First-principles data

We ran r2SCAN+U on tetragonal TaVO4 (space group I4_1md) and found that its rigidity modulus is 105 GPa and its Young's modulus E is 274 GPa.
When monoclinic ZrTa2C2 (space group Cm) is calculated with DFT-r2SCAN, the mass per unit volume is 11.59 g/cc, the decomposition energy (negative if stable) is 109 meV atom⁻¹, the E_coh per atom is 8.08 eV atom⁻¹ and the N(EF) is 0.32 per eV per atom.
When tetragonal Sm2CrCo3Si4 (space group P-4m2) (j: 0.62, double counting: fixed, bands: r2scan, kelvin: 600) is calculated with r2SCAN+DMFT at 600 K with J = 0.62 eV and a fixed double counting (remark: 4f levels left out), the magnetic-ion contribution to the states at the poorer edge of the DMFT gap (0 if there is no gap or a wide band sets it) is 0.00 %.
When trigonal Y2NiSnSe6 (space group P-31m) is calculated with r2SCAN+rVV10, the volume is 29.0 A^3/atom.
We ran DFT-r2SCAN on trigonal LaFeN2 (space group P3_121) and found that its net magnetic moment μ is 0.00 μB/atom.
We ran r2SCAN+rVV10 on 2H-MoS2 (space group P6_3/mmc) and found that its rigidity modulus is 40 GPa and its Young's modulus E is 97 GPa. Measurements on it find a Young's modulus of 330 GPa (suspended thin sheets, average).
When rhombohedral NbOF (space group R-3m) is calculated with DFT-r2SCAN, the net magnetic moment μ is 0.00 μB/atom.
When tetragonal Al2SbAs (space group P-4m2) is calculated with r2SCAN+rVV10, the volume is 25.8 A^3/atom.
When tetragonal Fe3H (space group P4/nmm) (double counting: fixed, kelvin: 600) is calculated with PBEsol+DMFT at 600 K with a fixed double counting, the magnetic-ion contribution to the states at the poorer edge of the DMFT gap (0 if there is no gap or a wide band sets it) is 0.00 %.
We ran DFT-r2SCAN on orthorhombic TiRu2O6 (space group Pbcn) and found that its largest atom-resolved magnetic moment is 0.99 μB, its μ_0M_s is 0.00 T and its FM stabilisation energy against the most favourable competing order is -92 meV per magnetic atom.
We ran DFT-r2SCAN on the (103) surface of Li4BeSe3 (space group I41/a) (remark: perhaps lowered by a distortion) and found that its E_surf is 0.28 J/m².
When Ca4HfAs4 (space group R3) is calculated with DFT-r2SCAN, the enthalpy of formation is -1.26 eV atom⁻¹.
When orthorhombic Cs2NaAlBi2 (space group Ibam) is calculated with DFT-r2SCAN, the volume is 39.6 A^3/atom.
We ran DFT-r2SCAN on Si3BN5 (space group P-3) and found that its net magnetic moment μ is 0.00 μB/atom.
We ran a learned potential, on a structure that the potential relaxed and DFT didn't on monoclinic FeBe2H6 (space group P2_1/c) and found that its MLIP-relaxed volume (no DFT relaxation) is 6.18 A^3/atom, its ΔEf with both energy and relaxation from an ML potential instead of DFT is -0.005 eV atom⁻¹ and its energy relative to competing phases from a machine-learning potential, on a geometry optimized with the potential but not with DFT is 81 meV atom⁻¹.
When tetragonal KSr5Ti4TaVN12 (space group P4mm) (double counting: fixed, bands: r2scan, kelvin: 600) is calculated with r2SCAN+DMFT at 600 K with a fixed double counting, the magnetic-ion contribution to the states at the poorer edge of the DMFT gap (0 if there is no gap or a wide band sets it) is 0.00 %.
We ran r2SCAN+U on rhombohedral RbCuCoO2 (space group R3m) and found that its net magnetic moment μ is 0.00 μB/atom.
When orthorhombic Mo5Si2 (space group Pmmm) is calculated with DFT-r2SCAN, the mass per unit volume is 8.76 g/cc, the decomposition energy (negative if stable) is 92 meV atom⁻¹, the E_coh per atom is 5.61 eV atom⁻¹ and the N(EF) is 0.49 per eV per atom.
When cubic Fe8CoRuRh6 (space group Pm-3m) is calculated with DFT-r2SCAN, the largest atom-resolved magnetic moment is 3.40 μB, the μ_0M_s is 1.99 T, the absolute spin polarisation at the Fermi level is 71 % and the FM stabilisation energy against the most favourable competing order is 125 meV per magnetic atom.
When tetragonal MoSbO4 (space group I4_1md) is calculated with r2SCAN+U, the rigidity modulus is 84 GPa and the Young's modulus E is 222 GPa.
When orthorhombic Al2W3N6 (space group Cmcm) is calculated with DFT-r2SCAN, the mass per unit volume is 9.91 g/cc, the decomposition energy (negative if stable) is 99 meV atom⁻¹ and the E_coh per atom is 6.31 eV atom⁻¹.
We ran DFT-r2SCAN on LaHfNbO5 (space group Pbam) and found that its enthalpy of formation is -3.33 eV atom⁻¹.
We ran DFT-HSE06 on tetragonal Li6MgSe4 (space group P-42m) and found that its calculated energy gap is 3.81 eV.
When orthorhombic SrGePN3 (space group Cmc2_1) is calculated with r2SCAN+rVV10, the enthalpy of formation is -0.84 eV atom⁻¹.